Calculated properties

Crystal; Symmetry; Case; Functional; Remark; Result
GaSr3N3; P6_3/m; gap: HSE06, wavelength: 589, thickness: 500; r2SCAN with independent particles and HSE06's gap, where absorption reaches 1 per μm; by direct transitions alone, 0.32 eV above the indirect gap; E(α = 1 μm⁻¹) 1.77 eV
Sc2MgO; R-3m; interstitial C; r2SCAN; with one O atom pushed out of its site; volume change on inserting one C atom 12.8 Å³
PbSr2BaF8; R-3m; -; r2SCAN; -; average volume per atom 17.4 Å³ per atom
TiY8Si7O28; P1; no spin; r2SCAN; -; average volume per atom 13.1 Å³ per atom
Re2Pr3O9(112); P-1; -; r2SCAN; -; specific surface energy 1.17 J/m^2
LaRuGe; P4/nmm; -; r2SCAN; -; magnetization M 0.00 Bohr magnetons per atom
Ni2YGe3(001); I4/mmm; no spin; r2SCAN; -; work function 5.16 eV
Cd15Hg16CaO32; C2/m; -; r2SCANh; -; "computed E_g (with SOC) 1.91 eV; theoretical density 8.75 g cm⁻³; energy above the lowest-energy combination of other phases 0 meV per atom"
AsSe2; C2; neutral vacant selenium site (VSe), Se-rich; r2SCAN+rVV10; -; defect formation energy 0.79 eV
Ta2Te3; C2/m; -; r2SCAN+D3; -; bulk modulus B_0 44 GPa
Sc2La2O5; Imma; -; r2SCAN; -; ΔH_f -3.46 eV/atom
Na3AsSe3; P213; -; r2SCAN; -; bulk modulus B_0 21 GPa
ZnBaS2; Pnma; -; r2SCAN; -; "theoretical density 4.45 g cm⁻³; energy above the lowest-energy combination of other phases 31 meV per atom; cohesive energy E_c 4.03 eV/atom"
Fe8Co3ZnO16; P-4m2; -; r2SCAN+U; -; "theoretical density 5.20 g cm⁻³; energy above the lowest-energy combination of other phases 8 meV per atom"
Zn16Si16Sb31P(20-1); C2; -; r2SCAN; may be polar; specific surface energy 0.72 J/m^2
tetragonal W5Si3(110); -; slab: large; RPBE; -; DFT-RPBE OH adsorption energy -1.044 eV